perovskite-phase BaZrO₃ with 1 scandium and 1 tantalum co-substituted for zirconium in every 8 formula units (lowest arrangement found, stress-free, space group P2/m, pseudocubic axes a ≤ b ≤ c) was studied in DFT-LDA (remark: the same calculation in r2SCAN+rVV10 missed its lab check; its symmetry isn't settled), where its soft-mode frequency along the a axis equals 110 1/cm, its soft phonon frequency for polarization along b equals 113 1/cm, its soft TO mode frequency for E ∥ c equals 118 1/cm, its soft-mode dielectric strength normalised to the sum over all polar phonons (E ∥ a) equals 0.47, its b-axis soft-mode contribution normalized to the b-axis ionic dielectric constant equals 0.47 and its ratio of the soft-mode dielectric strength to the ionic permittivity along c equals 0.37.
a perovskite cell of 8 CaTiO₃ units with co-substitution of 4 Ca by Nd and 4 Ti by Al (one quasi-random cell, stress-free, space group P1, pseudocubic axes a ≤ b ≤ c) was studied in GGA-PBEsol (remark: the same calculation in r2SCAN+rVV10 missed its lab check; the perovskite cell's tilts and polarity may come from its cation order; the cell is polar, so this may be a frozen ferroelectric's response), where its soft-mode frequency along the a axis equals 180 1/cm, its soft phonon frequency for polarization along b equals 144 1/cm, its soft TO mode frequency for E ∥ c equals 161 1/cm, its soft-mode dielectric strength normalised to the sum over all polar phonons (E ∥ a) equals 0.12, its b-axis soft-mode contribution normalized to the b-axis ionic dielectric constant equals 0.12 and its ratio of the soft-mode dielectric strength to the ionic permittivity along c equals 0.16.
Within GGA-PBEsol, Al-substituted anatase TiO₂ with 2 Al on the Ti sublattice and 1 vacancy on the O sublattice per 32 f.u. (lowest arrangement found, stress-free, space group C2/m, the ideal anatase cell's axes a ≤ b) (remark: the same calculation in r2SCAN+rVV10 missed its lab check) is found to have a soft-mode frequency along the a axis of 224 1/cm, a soft phonon frequency for polarization along b of 230 1/cm, a soft TO mode frequency for E ∥ c of 326 1/cm, a soft-mode dielectric strength normalised to the sum over all polar phonons (E ∥ a) of 0.14, a b-axis soft-mode contribution normalized to the b-axis ionic dielectric constant of 0.23 and a ratio of the soft-mode dielectric strength to the ionic permittivity along c of 0.12.
perovskite-phase SrTiO₃ with Pb occupying 6 of the Sr sites in 8 formula units (one quasi-random cell, stress-free, space group P4mm, pseudocubic axes a ≤ b ≤ c) was studied in DFT-LDA (remark: the same calculation in r2SCAN+rVV10 missed its lab check; the cell is polar, so this may be a frozen ferroelectric's response; omits the quantum motion that keeps real SrTiO3 non-polar), where its soft-mode frequency along the a axis equals 53 1/cm, its soft phonon frequency for polarization along b equals 53 1/cm, its soft TO mode frequency for E ∥ c equals 96 1/cm, its soft-mode dielectric strength normalised to the sum over all polar phonons (E ∥ a) equals 0.23, its b-axis soft-mode contribution normalized to the b-axis ionic dielectric constant equals 0.23 and its ratio of the soft-mode dielectric strength to the ionic permittivity along c equals 0.12.
Within DFT-LDA, a (101) superlattice of rutile TiO2 and HfO2 (1 and 3 cation planes in turn, stress-free, space group Pc, the ideal rutile cell's axes) (remark: the same calculation in r2SCAN+rVV10 missed its lab check; the cell is polar, so this may be a frozen ferroelectric's response; undoped rutile TiO2 comes out much too soft) is found to have a soft-mode frequency along the a axis of 215 1/cm, a soft phonon frequency for polarization along b of 187 1/cm, a soft TO mode frequency for E ∥ c of 251 1/cm, a soft-mode dielectric strength normalised to the sum over all polar phonons (E ∥ a) of 0.51, a b-axis soft-mode contribution normalized to the b-axis ionic dielectric constant of 0.19 and a ratio of the soft-mode dielectric strength to the ionic permittivity along c of 0.24.
a periodic (001) heterostructure of alternating BaTiO₃ and BaZrO₃ perovskite layers (2 and 2 cation planes in turn, stress-free, space group Pnc2, pseudocubic axes a ≤ b) was studied in GGA-PBEsol (remark: the same calculation in r2SCAN+rVV10 missed its lab check; the cell is polar, so this may be a frozen ferroelectric's response), where its soft-mode frequency along the a axis equals 124 1/cm, its soft phonon frequency for polarization along b equals 124 1/cm, its soft TO mode frequency for E ∥ c equals 136 1/cm, its soft-mode dielectric strength normalised to the sum over all polar phonons (E ∥ a) equals 0.15, its b-axis soft-mode contribution normalized to the b-axis ionic dielectric constant equals 0.15 and its ratio of the soft-mode dielectric strength to the ionic permittivity along c equals 0.31.
rocksalt MgO with 4 Ga_Mg and 2 V_Mg per 16 f.u. (lowest arrangement found, stress-free, space group C2/m, pseudocubic axes a ≤ b ≤ c) was studied in GGA-PBEsol (remark: the same calculation in r2SCAN+rVV10 missed its lab check), where its soft-mode frequency along the a axis equals 188 1/cm, its soft phonon frequency for polarization along b equals 206 1/cm, its soft TO mode frequency for E ∥ c equals 128 1/cm, its soft-mode dielectric strength normalised to the sum over all polar phonons (E ∥ a) equals 0.11, its b-axis soft-mode contribution normalized to the b-axis ionic dielectric constant equals 0.10 and its ratio of the soft-mode dielectric strength to the ionic permittivity along c equals 0.25.
Within GGA-PBEsol, an anatase-phase TiO₂/SiO₂ superlattice with (100) interfaces (2 and 2 cation planes in turn, stress-free, space group P2/m, the ideal anatase cell's axes) (remark: the same calculation in r2SCAN+rVV10 missed its lab check) is found to have a soft-mode frequency along the a axis of 400 1/cm, a soft phonon frequency for polarization along b of 268 1/cm, a soft TO mode frequency for E ∥ c of 315 1/cm, a soft-mode dielectric strength normalised to the sum over all polar phonons (E ∥ a) of 0.23, a b-axis soft-mode contribution normalized to the b-axis ionic dielectric constant of 0.11 and a ratio of the soft-mode dielectric strength to the ionic permittivity along c of 0.19.